Computed values

## TaTcIrAl (space group F-43m, #216)
optB88-vdW results
density of states within about 0.4 eV of the Fermi level: 0.083 states/eV per atom

## Hf3S4Se2, Hf-site vanadium in a sheet, 1 out of 12
r²SCAN results
lattice constant a: 6.351 Å
height between the outermost atoms: 3.036 Å
mean distance from the doped site to its 6 nearest neighbours: 2.474 Å
change in area per atom: -1.322 %

## Nb2VCr (space group C2, #5)
HSE06 results
volume: 15 Å³ per atom

## YNbN2 (space group Pnma), (010) surface, 4.9 Å film
LDA results
remark: doubtful: it includes the strain energy of another functional's geometry
surface energy: 2.5 J/m²

## CaRuP (space group P4/nmm, #129)
PBEsol results
volume: 18 Å³ per atom

## ordered Sr0.5Ca1.5Zn(110) (space group P4mm, #99), 10.5 Å thick film
r²SCAN results
mean distance to the nearest neighbour: 3.075 Å
distance between the film's outermost nuclei: 8.585 Å
shortest distance between two atoms: 3.003 Å

## In7As5Sb2 (space group Immm, #71), neutral missing In atom (site 2 of 4), 28 atoms per supercell, pure elements as reference
r²SCAN results
formation energy: 1.8 eV

## Sc4Zr (space group C2/m), Hf substituting for Sc, 1 in 24
HSE06 results
density of states within about 0.4 eV of the Fermi level: 1.087 states/eV per atom

## platinum(II) sulfide (space group P42/m, #84), Pt-site Na (site 1 of 3), 1 out of 16
LDA results
calculated gap between filled and empty levels: 0.000 eV

## LTO lanthanum cuprate, La-site Sc, 1 out of 8
PET-OMAD-S (machine-learned potential) results
substitution energy: -1.6 eV

## Ga6AlAsSb6 (space group R3m, #160)
WC results
density of states within about 0.4 eV of the Fermi level: 0.048 states/eV per atom

## CsK2At3(10-10) (space group P-3m1, #164), 13.5 Å thick film
LDA results
ionization energy: 4.6 eV

## PbSnSTe(010) (space group Cm, #8), 8.6 Å thick film
PBEsol results
calculated smallest direct gap: 0.922 eV

## SnGe4Si7 (space group P3m1), neutral Sn interstitial, 36-atom cell, from the pure elements
PBEsol results
formation energy: 2.5 eV

## ZrCu4Al (space group F-43m, #216)
PET-OMat-S (machine-learned potential) results
shear modulus (Hill average): 30.89 GPa
Young's modulus (Hill average): 85.87 GPa
elastic constant C11: 145.9 GPa
elastic constant C12: 121.8 GPa
elastic constant C44: 56.81 GPa
Poisson's ratio (Hill average): 0.390

## LaZrNi2Ge2 (space group P-3m1, #164)
r2SCAN+rVV10 results
calculated band gap: 0.0 eV